Simulation summary

SiH₃Cl adsorbed on the SiCl-precovered Si-terminated CoSi₂(111) surface (5.4 SiCl/nm²), periodic surface cell of 1.12 square nanometres by optB88-vdW//rev-vdW-DF2 (remark: the same calculation in rev-vdW-DF2 missed its lab check on clean surfaces) → adsorption energy E_ads (negative = bound) -0.55 eV, weakening of adsorption relative to the clean surface (positive if weaker) -0.18 eV